| Crystal | Symmetry | Case | Functional | Remark | Result |
|---|---|---|---|---|---|
| Mo3CrN4 | P2/m | +3% biaxial strain in the (001) plane, other dimensions held | GGA-PBEsol | doubtful | density of states within about 0.2 eV of the Fermi level 0.564 states/eV per atom; energy relative to the unstrained cell 40.22 meV/atom; mean in-plane stress, positive in tension 21.65 GPa |
| ordered Zr0.5Ti0.5Si2 | F222 | uniaxial [100] strain of +2.4% | GGA-PBEsol | - | density of states within about 0.2 eV of the Fermi level 0.356 states/eV per atom |